| Crystal | System | Theory | Remark | E_vac − E_VBM [eV] |
|---|---|---|---|---|
| MoS₄W | freestanding sheet, under an in-plane biaxial strain of +1% | GGA-PBE | - | 5.77 |
| AlHO₂ | freestanding sheet | revPBE | - | 5.81 |
| CrMoO₆ | freestanding sheet | SCAN | doubtful | 8.57 |
| SSeW | freestanding sheet, uniaxial strain of +3% in the sheet plane, transverse to the shortest primitive vector | PBE0@PBE | - | 5.96 |